Computed values

We ran DFT (PBEsol) on a (101) slab of CoFe<sub>4</sub>Si (thickness t ≈ 11 Å (ordered-cell indices), Ni substitution at the outermost Fe sites) and found that its nearest-neighbor distance averaged over all atoms is 2.360 angstrom, its thickness between the outermost atoms is 9.500 angstrom and its nearest-neighbour separation between a substitutional atom and the host film is 2.282 angstrom.
When a neutral carbon vacancy (Vac<sub>C</sub>) (next to 3 Ta and 3 W) in C<sub>8</sub>Ta<sub>5</sub>VW<sub>2</sub> (Cm) (vs. pure elements, 48 atoms/cell) is calculated with PET-MAD-S 1.6 (machine-learned potential), the defect formation energy is -0.3 eV.